DFT results

According to r2SCAN+rVV10, trigonal CaCd$_2$P$_2$(10$\bar{1}$1) on top of chalcopyrite magnesium germanium phosphide (110) has an interface separation energy of 0.61 J m-2, a minimum atom–atom distance between film and substrate of 2.25 Å and an interface dipole of -0.68 eV. At the r2SCAN with HSE06 band edges level, beryllium telluride (110) with a nickel antimonide overlayer (remark: this method failed a lab check: a barrier's change between two contacts on one III–V crystal; this method failed a lab check: a barrier's change between two nitrides or other such compounds on Si or Ge) shows an n-type Schottky barrier height of 1.76 eV and a p-type Schottky barrier height of 0.65 eV. At the r2SCAN with HSE06 band edges level, AlGaN$_2$(0001) with a PtSn$_4$ overlayer (remark: this method failed its lab check) shows an n-type Schottky barrier height of 1.73 eV and a p-type Schottky barrier height of 2.46 eV. According to r2SCAN+rVV10 with HSE06 band edges, niobium nitride (100)/1L gallium selenide (remark: this method failed a lab check: a barrier's change between two contacts, against spectra) has an n-type Schottky barrier height of 0.32 eV and a p-type Schottky barrier height of 2.668 eV.